compound & symmetry & theory & result \\
\hline
Sc$_6$SbO$_{12}$ & #148 & HSE06 & largest unsigned sphere-projected magnetic moment among oxygen sites 0.15 μB \\
K$_4$AgF$_5$ & #87 & r2SCAN & potassium electric field gradient (V$_{zz}$) 1.03 ×10²¹ V/m²; K-site field-gradient asymmetry parameter 0.81; abs(C$_Q$) for K 1.51 MHz; highest NQR transition frequency for K 0.833 MHz; silver electric field gradient (V$_{zz}$) 3.84 ×10²¹ V/m²; Ag-site field-gradient asymmetry parameter 0.00 \\